r2SCAN gives VPdAg in C2/c a calculated bandgap of 0.0 eV.
HSE06 gives a neutral vacant platinum site in PtCo₂Y₅ in Fmmm (supercell size: 32 atoms) a density of states within about 0.4 eV of the Fermi energy of 0.692 states/eV per atom.
HSE06 gives a neutral silver-on-aluminum antisite defect (site 1 of 3) in Al₃Cu₄Ag in Pmma (supercell size: 32 atoms) a density of states within about 0.4 eV of the Fermi energy of 0.192 states/eV per atom.
SevenNet-l3i5 (machine-learned potential) predicts that F substituting for N (site 2 of 2) in Nb6CN2 in P312 (1 in 6) has a substitutional energy of 0.9 eV.
r2SCAN gives substitutional zinc on the platinum site in filled skutterudite Pt₄BaGe₁₂ (1/8 substitution) (remark: doubtful) a substitutional energy of 1.7 eV.
LDA predicts that a (100) surface slab of In₂Pd₄Ca (approximately 8 Å thick, indexed in the ordered unit cell, with Pb on the outermost In sites) (remark: doubtful) has a density of states within about 0.2 eV of the Fermi energy of 0.569 states/eV per atom.
HSE12 gives a (101̄0) surface slab of InRh₂Ba (approximately 12 Å thick, indexed in the ordered unit cell, with Cu on the outermost Rh sites) a density of states within about 0.2 eV of the Fermi energy of 0.602 states/eV per atom.
DD-r2SCANH predicts that Zn₄HgMgTe₆ in Cm has a calculated largest Eg near the Fermi energy of 1.935 eV and a calculated gap between the highest occupied and lowest unoccupied levels of 1.935 eV.
PBEsol predicts that ZrSr₃Ba₃O₈ in C2/m has a me* of 0.63 mₑ.
PBEsol gives the (112̄0) facet of ordered In₀.₅Ga₀.₅P₀.₇₅As₀.₂₅ in P3m1 (d_slab = 4.0 Å) an EA of 3.8 eV.
PBEsol predicts that the (010) facet of Al₆Cu₂RuW in Amm2 (d_slab = 8.5 Å) has a surface energy per unit area of 1.5 J/m^2.
HISS+SOC gives the (100) facet of ordered HgSe₀.₅Te₀.₅ in P4̄m2 (d_slab = 20.2 Å) an ionization potential (IP) of 5.4 eV.